Nd4Si3S12 (R3c, no. 161) / r²SCAN / elastic stiffness constant C11 80.9 GPa / elastic stiffness constant C12 53.3 GPa / elastic stiffness constant C13 40.1 GPa / elastic stiffness constant C33 110 GPa / elastic stiffness constant C44 25.0 GPa / elastic stiffness constant C14 5.3 GPa
Cs2Ce2HfS6 (C2/m, no. 12) / r2SCAN+rVV10 / total magnetic moment per atom 0.18 Bohr magnetons per atom